DFT results

Ag7(PO4)Te2 [R3] by HSE06 → calculated band gap 1.57 eV
Rb2NbVO6 [P21/m] by HSE06 → calculated band gap 3.71 eV